{"compound": "amorphous oxide with a metal composition of In:Ga:Zn = 2:1:2", "system": "random atom, no defects introduced", "method": "r2SCAN ΔSCF", "remark": "not checked against measurements; a learned potential made the glass", "Zn 2p core-level binding energy shift relative to the Zn average in the defect-free film (minimum over 8 sites) [eV]": -0.23, "Zn 2p core-level binding energy shift relative to the Zn average in the defect-free film (maximum over 8 sites) [eV]": 0.40, "Zn 2p ΔBE spread (1σ over 8 sites) [eV]": 0.21, "mean shift in Zn 2p core-electron binding energy (ΔCEBE) across the 5 sites whose first coordination shell is 4 O, measured from the Zn average in the defect-free film [eV]": 0.02, "mean shift in Zn 2p core-electron binding energy (ΔCEBE) across the 3 sites whose first coordination shell is 5 O, measured from the Zn average in the defect-free film [eV]": 0.03}
{"compound": "decomposition of surface-bound N₂H₄ to surface-bound NH₂NH and hydrogen adatom on Mo(111)", "method": "optB88-vdW//rev-vdW-DF2", "remark": "not checked against measurements", "surface reaction energy ΔE, each adsorbate in its own cell [eV]": -1.17}
{"compound": "silanol-terminated SiO₂ (α-cristobalite, (101) face) with 4.9 single ≡Si–OH sites per nm²", "system": "surface O atom (bonded to H and Si, and to Zr of the adsorbate; 0.1 Å above the adsorbate-free surface's top heavy atom; one of 2 alike) beside intact adsorbed ZrF4, surface concentration Γ = 0.61 nm⁻²", "method": "r2SCAN ΔSCF on r2SCAN+rVV10 geometries", "remark": "its lab check passed, but had no case like this", "BE(O 1s) relative to E_vac of the surface prior to adsorption (single-line experimental calibration) [eV]": 539.64, "XPS chemical shift of O 1s from the substrate component [eV]": 1.67, "O 1s CLS in the initial-state approximation, relative to the substrate peak [eV]": 1.16, "O 1s XPS shift due to final-state effects, measured from the substrate's own peak [eV]": 0.51}
{"compound": "β-Si₃N₄(0001) terminated by 6.0 NH₂ and 6.0 NH per nm², after substitution of 6.0 NH₂ per nm² by Cl", "system": "A = 1.50 nm² per surface cell", "method": "r2SCAN+rVV10", "mean QTAIM (Bader) atomic charge of added Cl bonded to 1 Si [e]": -0.79, "average Cl–Si bond length of added Cl bonded to 1 Si [angstrom]": 2.068}
{"compound": "AB-type thermal ALD process (A = W((CH₃)₃CN)2(N(CH₃)₂)2, B = SiH₄) for WSi₂ on Si-terminated tetragonal WSi₂(112)", "system": "doses: 10 Pa for 2 s then 100 Pa for 10 s, with 5 s purges", "method": "a mean-field microkinetic model on optB88-vdW//rev-vdW-DF2 (worse than guessing on published processes)", "remark": "this model missed its lab check; growth from the precursor alone may be false; the model has no sink for the precursor's carbon, so any that stays limits growth; saturation is unsure, as dense layers rebuild the surface; no growth of WSi2, with solid Si3N4 favoured; that may be false, as this functional puts deposition too far uphill; not yet steady", "net growth per cycle (GPC) of Si at 300 °C [atoms/nm²]": 0.020, "net growth per cycle (GPC) of W at 300 °C [atoms/nm²]": 0.0098}
{"compound": "hydroxylated m-HfO₂(1̄11) slab with 2.3 singly coordinated and 2.3 bridge-bonded OH groups per nm² of surface", "system": "C atom (bonded to O and Co, and to O of the surface) of intact adsorbed CoCp(CO)2, surface concentration Γ = 0.76 nm⁻²", "method": "r2SCAN ΔSCF on r2SCAN+rVV10 geometries", "remark": "not checked against measurements; a bond of the surface opens; less sure, as electrons probably drifted into a level that the hole pulls down", "core-level C 1s binding-energy shift (relative to C bonded to O and Co in gaseous CoCp(CO)2) [eV]": -0.47, "final-state (screening) part of the C 1s shift (relative to C bonded to O and Co in gaseous CoCp(CO)2) [eV]": -1.64}
{"compound": "InGaZnO₄ in the amorphous state", "system": "O atom (bonded to 1 In, 1 Ga and 2 Zn; to 1 In, 1 Ga and 1 Zn without the defect; 2.60 Å from the defect) at interstitial H (charge -1; as a hydroxyl; nearest metals Ga at 2.4 Å, In at 2.5 Å, In at 2.7 Å, In at 2.9 Å and In at 3.1 Å)", "method": "r²SCAN", "remark": "such values missed their lab check; a learned potential made the glass; metals trap two of the electrons, and in HSE06 such forms are almost never as stable as charge +1; includes a lasting rearrangement of the glass", "¹⁷O NMR quadrupolar coupling parameter C_Q [MHz]": 3.95, "quadrupole asymmetry parameter η": 0.61}
{"compound": "Ru(0001) with a quarter monolayer of atomic oxygen adsorbed at hcp hollows in a (2×2) arrangement", "system": "Al atom (bonded to O and 2 C, and to O of the surface) of intact adsorbed AlMe2(OiPr), surface concentration Γ = 0.99 nm⁻²", "method": "RPBE ΔSCF on r2SCAN+rVV10 geometries", "remark": "not checked against measurements", "core-level Al 2p3/2 binding-energy shift (relative to Al bonded to O and 2 C in gaseous AlMe2(OiPr), after adding the adsorbate-free surface's work function) [eV]": -1.65}
{"compound": "reaction HMe-amd* → Me-amd* + H* on Al/Rh-terminated RhAl(110)", "system": "HMe-amd: N,N'-dimethylacetamidine, Me-amd: N,N'-dimethylacetamidinate", "method": "RPBE//rev-vdW-DF2", "apparent activation energy relative to the gas-phase reactant [eV]": 0.40}
{"compound": "initially bare rutile SnO2(110), after adsorbing 2.3 HCl per nm²", "system": "reaction HCl(g) → HCl(surface, split or whole), 1.29 nm² cell", "method": "HSE06//r2SCAN+rVV10", "remark": "not checked against measurements; sensitive to the slab's thickness", "mean reaction energy between zero coverage and this coverage [eV]": -2.15, "mean energy of reaction for raising the coverage from 1.6 per nm² to this value [eV]": -2.03}
{"compound": "the reaction SiFI3* → SiFI2* + I* on Co/Si-terminated CoSi(100)", "method": "harmonic transition-state theory on optB88-vdW//rev-vdW-DF2", "remark": "the same calculation in rev-vdW-DF2 missed its lab check on barriers; the barrier may be too low, as DFT didn't follow the whole path", "log₁₀ of the forward rate constant k_f (s⁻¹) at 200 °C": 11.1, "log₁₀ of the forward rate constant k_f (s⁻¹) at 300 °C": 11.3, "log₁₀ of the forward rate constant k_f (s⁻¹) at 400 °C": 11.5, "log10 k_b (s⁻¹ per site, unit coverages) at 300 °C": 6.7, "log10 of the reactive sticking probability at 300 °C": 0.0}
{"compound": "gas-phase dissociative ionization e⁻ + SiH3CH2SiH2Me → CH3SiH2CH2SiH2⁺ (rearranged) + H + 2 e⁻", "system": "parent molecule: 1,3-disilabutane", "method": "CCSD(T)//ωB97X-D3(BJ)", "remark": "not checked against measurements", "thermodynamic energy threshold E_thr at 0 K [eV]": 10.22}
{"compound": "amorphous Ga-Zn mixed oxide with a molar Ga-to-Zn ratio of 2:1", "system": "Ga atom (bonded to 4 O; 2.76 Å from the defect) at interstitial H (charge +1; as a hydroxyl; nearest metals Ga at 2.2 Å, Ga at 2.3 Å, Ga at 2.6 Å, Ga at 2.8 Å and Ga at 3.4 Å)", "method": "r²SCAN", "remark": "such values missed their lab check; a learned potential made the glass", "NQCC C_Q for Ga-71 [MHz]": 27.6, "quadrupole asymmetry parameter η": 0.19}
{"compound": "missing O atom with H added, near the boundary of amorphous HfO₂ on amorphous InGa₃Zn₂O₈", "system": "2.0 Å into the a-HfO₂ from interface 1", "method": "r²SCAN", "remark": "one site in one model; includes a wider rearrangement of the stack; a lower structure may be missing; the passivant doesn't stay bonded at the defect; not checked against measurements", "DFT reaction energy of passivation against H₂ molecules, E_F at mid-gap in amorphous InGa₃Zn₂O₈ (negative values exothermic) [eV]": -2.31}
{"compound": "interstitial H at the coincidence interface of NiAl(110) with Si-terminated 3C-SiC(111)", "system": "one solute atom per 1.16 nm², matched at 10:14 surface cells, rotated by 10.9°, SiC strained by 1.4% and -0.6%", "method": "r²SCAN", "remark": "not checked against measurements; an idealized interface, with no sites tried inside the SiC", "segregation energy of the most favorable segregation site, with respect to an interstitial site in bulk NiAl (negative for binding) [eV]": -0.63}
{"compound": "dissociative attachment process e + WF₅(SH) → F + WF₄(SH)⁻ in the gas phase", "method": "r2SCAN-D4//ωB97X-D3(BJ)", "remark": "not checked against measurements; a ground state's spin is unsure", "thermodynamic energy threshold E_thr at 0 K [eV]": 2.84}
{"compound": "gas-phase conversion of MoCl₅ to Mo(OOH)Cl₄ via protonolysis by H₂O₂ with release of HCl", "method": "transition-state theory with Eckart tunneling on ωB97M-V//ωB97X-D3(BJ)", "remark": "this method missed its lab check on rates", "log10 of the per-collision reaction probability at 100 °C in the high-pressure limit": -8.3, "log10 of the per-collision reaction probability at 200 °C in the high-pressure limit": -7.7, "log10 of the per-collision reaction probability at 300 °C in the high-pressure limit": -7.3, "log10 of the per-collision reaction probability at 400 °C in the high-pressure limit": -6.9}
{"compound": "gaseous Ni(CO)4⁻", "system": "doublet, anion of: tetracarbonylnickel", "method": "ωB97X-D3(BJ)", "remark": "the ion is at best metastable", "shortest centre–ligand Ni–C bond distance [angstrom]": 1.779, "longest center-to-ligand Ni–C distance [angstrom]": 2.117, "minimum C-Ni-C angle [degrees]": 97, "θ_max(C–Ni–C) [degrees]": 117}
{"compound": "BN", "space_group": "F-43m", "system": "slip by 1/2[1-10] on (111), in the shuffle set, with 2×10²⁰ free holes per cm³", "method": "LDA on r2SCAN geometries", "remark": "not checked against measurements", "unstable SFE with both in-plane and out-of-plane relaxation [mJ/m²]": 6789}
{"compound": "gas-phase reaction e + Ru(OH)₂ → OH⁺ + Ru(OH) + 2e", "method": "CCSD(T)//ωB97X-D3(BJ)", "remark": "not checked against measurements", "thermodynamic energy threshold E_thr at 0 K [eV]": 17.07}
{"compound": "Ta₄N₃", "space_group": "No. 139", "system": "Ni diffusion by exchange with a vacancy, ordered alloy, substitutional on the Ta site, paired with a Ta vacancy", "method": "r²SCAN", "remark": "this method missed its lab check", "diffusion activation energy at constant vacancy concentration [eV]": 4.01}
{"compound": "platinum monosilicide", "space_group": "No. 62", "system": "random distribution of platinum vacancies, concentration 6% on the platinum sublattice, 3.0 per 100 sites overall", "method": "GGA-PBEsol", "remark": "the perfect host distorts too", "minimum Pt–Pt nearest-neighbor distance [angstrom]": 2.79, "minimum interatomic distance r_min for Pt-Si pairs [angstrom]": 2.35, "minimum Si–Si nearest-neighbor distance [angstrom]": 2.42}
{"compound": "amorphous oxide with a metal composition of In:Ga:Zn = 3:1:2", "system": "In atom (bonded to 6 O; 3.50 Å from the defect) at interstitial H (charge -1; as H on metal; nearest metals Ga at 1.7 Å, In at 1.9 Å, Zn at 2.2 Å, Ga at 3.0 Å and In at 3.4 Å)", "method": "r²SCAN", "remark": "not checked against measurements; a learned potential made the glass; the structure isn't a minimum in HSE06; usually not the lowest form at this charge; without the cell's charged background, about 0.2 eV higher per unit of positive charge; with the core hole its sign may differ", "initial-state In 1s core-level shift (CLS) from the mean In binding energy in the defect-free film [eV]": 0.11, "change in the atom's initial-state In 1s binding energy on introducing the defect [eV]": 0.09}
{"compound": "gas-phase reaction e + TiF₂(OH)₂ → OH⁺ + TiF₂(OH) + 2e", "method": "CCSD(T)//ωB97X-D3(BJ)", "remark": "not checked against measurements", "thermodynamic energy threshold E_thr at 0 K [eV]": 17.54}